First-principles data

With DFT (r2SCAN), we obtain for the S impurity in a Σ3 [1-10](112) symmetric tilt boundary of FCC Cu (solute coverage 1.6 atoms/nm²) (remark: this method missed its lab check) a segregation energy from its most stable site in bulk Cu (negative if bound) (most stable site) of -0.50 eV.

With r²SCAN+rVV10, we obtain for the reaction Si-C + HCl → Si-Cl + H-C of one molecule with one Si-C bond in OSG (SiCOH) with a Si-CH2-Si to Si-O-Si ratio of 1:3 (Si32C16O48H32 cell) (after reaction at a single typical site (originally: bond length 1.86 Å, attacked Si with 2 O and 2 C neighbors, departing C with 2 H and 2 Si at 107°, 110° and 115° to the bond)) (remark: the glass is a bond-switching model) a Bader charge of the attacked Si of 3.08 e, a Bader charge of the leaving C of -0.73 e, a Bader charge of the molecule's Cl of -0.77 e and a Bader charge of the transferred H of 0.02 e.

With ωB97M-V//ωB97X-D3(BJ), we obtain for gaseous W(CO)2(NO)⁻ (singlet, anion of: dicarbonyl(nitrosyl)tungsten) (remark: a ground state's spin is unsure; spin-contaminated) an electronic energy of the triplet relative to the singlet of 0.05 eV.

With hybrid DFT (HSE06), we obtain for a defect pair of an interstitial hydrogen atom and the scandium vacancy (H_i–V_Sc) in C-type scandium(III) oxide (ground-state configuration in each charge state) (remark: not checked against measurements) a relaxation volume (charge 0) of 5.0 Å³, a slope of the formation energy with tensile biaxial strain in the (001) plane (charge 0, minimum over orientations) of -111 meV/%, a slope of the formation energy with tensile biaxial strain in the (001) plane (charge 0, maximum over orientations) of 7 meV/%, a slope of the formation energy with tensile strain under uniaxial stress along [110] (charge 0, minimum over orientations) of -75 meV/% and a slope of the formation energy with tensile strain under uniaxial stress along [110] (charge 0, maximum over orientations) of 64 meV/%.